First-principles data

Within HSE03, TiNbO4 [I-4m2] is found to have a calculated band gap of 0.00 eV.
The (010) surface of Na2Au2PbGe [Cm] (4.6 Å film) was studied in PBE, where its calculated band gap equals 0.00 eV.
Within PBEsol, As_Si (5-fold site) in ThCoSi3 [I4mm, no. 107] (1 in 15) (remark: doubtful: the average over energy may be far from the value at the Fermi level itself, and can even change the other way) is found to have a density of states within about 0.4 eV of the Fermi level of 0.382 states/eV per atom.
Si_Mn^0 in dilithium manganese silicate [Fmm2, no. 42] (32-atom cell) was studied in PBE+U, where its net spin moment of the cell equals 5 μB and its largest spin moment on one atom equals 4.684 μB.
Te_Cl (7-fold site) in Cs2LiCl3 [P2_1/m, no. 11] (1 in 12) was studied in HSE06@PBE, where its calculated widest gap near the Fermi level equals 2.886 eV, its calculated gap between filled and empty levels equals 1.282 eV, its net spin moment of the cell equals 1 μB and its largest spin moment on one atom equals 0.350 μB.
Within MACE-MPA-0 (machine-learned potential), Cu_Zn in Mg5ZnO6 [P2/m, no. 10] (1 in 4) is found to have a substitution energy of 1.85 eV.
Within PBE, the (110) surface plane of ZrPtSi2 [Pmn2_1, no. 31] (10.0 Å film) is found to have a mean distance to the nearest neighbour of 2.512 Å, a distance between the film's outermost nuclei of 9.009 Å and a shortest distance between two atoms of 2.391 Å.
Within LDA, the (11-20) surface plane of Ge3SSeTe [P3m1, no. 156] (7.9 Å film) is found to have an electron affinity of 4.29 eV.